DFT results

When Cs2Sr(SeO3)2 (#166) is calculated with r2SCAN, the theoretical dE_g^dir/d ln V is -0.38 eV and the bulk modulus of elasticity is 33.2 GPa.
When Ni3Sb4O6F6 (#217) is calculated with r2SCAN+U, the theoretical dE_g^dir/d ln V is 4.74 eV, the d ln μ/d ln V of the magnetic moment μ is 0.03 and the bulk modulus of elasticity is 84.0 GPa.
When C10H12Cl2N2Si (#15) is calculated with r2SCAN+rVV10, the theoretical dE_g^dir/d ln V is 1.28 eV and the bulk modulus of elasticity is 12.3 GPa.
We ran r2SCAN+rVV10 on Mo2TeSe3 (#156) and found that its theoretical dE_g^dir/d ln V is -1.38 eV and its bulk modulus of elasticity is 37.9 GPa.